Calculations on HfAuGa [P-6m2] with DFT (r2SCAN) yield a mass per unit volume of 13.60 g/cm³, a formation energy with respect to competing phases of 12 meV atom⁻¹, an atomization energy per atom of 4.78 eV atom⁻¹ and a density of states at the Fermi energy of 0.29 per eV per atom.
With r²SCAN+rVV10, we obtain for monoclinic Cu2GeS3 [Cc] a mass per unit volume of 4.54 g/cm³, a formation energy with respect to competing phases of 8 meV atom⁻¹ and an atomization energy per atom of 4.01 eV atom⁻¹. Experimentally, it has a density of 4.413 g/cm³ (monoclinic, calculated from X-ray cell).
With DFT (r2SCAN), we obtain for Ho6CoPb2 [P-62m] a mass per unit volume of 10.04 g/cm³, a formation energy with respect to competing phases of 60 meV atom⁻¹ and a density of states at the Fermi energy of 0.73 per eV per atom.
With r²SCAN+U, we obtain for Li9V5Si2O16 [P-1] a mass per unit volume of 3.84 g/cm³ and a formation energy with respect to competing phases of 46 meV atom⁻¹.
Calculations on Fe3B2 [P4/mbm] (no spin) with DFT (r2SCAN) yield a mass per unit volume of 7.73 g/cm³, an atomization energy per atom of 5.12 eV atom⁻¹ and a density of states at the Fermi energy of 1.268 per eV per atom.
Calculations on Ti8O13 [R-3] with DFT (r2SCAN) yield a mass per unit volume of 4.08 g/cm³, a formation energy with respect to competing phases of 28 meV atom⁻¹ and an atomization energy per atom of 6.72 eV atom⁻¹.
Calculations on Y3Pt2Ga9 [Immm] with DFT (r2SCAN) yield a mass per unit volume of 8.33 g/cm³, a formation energy with respect to competing phases of 11 meV atom⁻¹, an atomization energy per atom of 4.28 eV atom⁻¹ and a density of states at the Fermi energy of 0.28 per eV per atom.
Calculations on dehydroxylated pyrophyllite (Al2Si4O11) [P-1] with r²SCAN+rVV10 yield a mass per unit volume of 2.63 g/cm³, a formation energy with respect to competing phases of 56 meV atom⁻¹ and an atomization energy per atom of 6.49 eV atom⁻¹.
With DFT (r2SCAN), we obtain for Ba2CoH6 [Fm-3m] a mass per unit volume of 4.65 g/cm³, a formation energy with respect to competing phases of -27 meV atom⁻¹, an atomization energy per atom of 3.08 eV atom⁻¹ and a density of states at the Fermi energy of 0.13 per eV per atom.
Calculations on Co4GaGe3 [R3] with DFT (r2SCAN) yield a mass per unit volume of 8.88 g/cm³, a formation energy with respect to competing phases of 39 meV atom⁻¹, an atomization energy per atom of 4.24 eV atom⁻¹ and a density of states at the Fermi energy of 0.19 per eV per atom.
With DFT (r2SCAN), we obtain for CoZn3 [I4/mmm] a mass per unit volume of 8.32 g/cm³, a formation energy with respect to competing phases of 33 meV atom⁻¹, an atomization energy per atom of 2.30 eV atom⁻¹ and a density of states at the Fermi energy of 0.14 per eV per atom.
Calculations on Ba3Mn2O8 [R-3m] with DFT (r2SCAN) yield a mass per unit volume of 5.34 g/cm³, a formation energy with respect to competing phases of -62 meV atom⁻¹ and an atomization energy per atom of 5.28 eV atom⁻¹. Measurements on it find a density of 5.25 g/cm³.
With r²SCAN+U, we obtain for La2Mo2O7 [Pnnm] a mass per unit volume of 6.56 g/cm³ and a formation energy with respect to competing phases of 67 meV atom⁻¹.
Calculations on ZrTa3C4 [R-3m] with DFT (r2SCAN) yield a mass per unit volume of 12.28 g/cm³, a formation energy with respect to competing phases of 4 meV atom⁻¹, an atomization energy per atom of 8.29 eV atom⁻¹ and a density of states at the Fermi energy of 0.28 per eV per atom.
Calculations on BaAg2SiS4 [I222] with DFT (r2SCAN) yield a mass per unit volume of 4.56 g/cm³, a formation energy with respect to competing phases of -26 meV atom⁻¹ and an atomization energy per atom of 4.10 eV atom⁻¹.
Calculations on NaCl-type ZrB with DFT (r2SCAN) yield a mass per unit volume of 5.72 g/cm³, an atomization energy per atom of 6.38 eV atom⁻¹ and a density of states at the Fermi energy of 0.552 per eV per atom. In experiments on it, the density is 6.7 g/cm³ (NaCl type, from X-rays).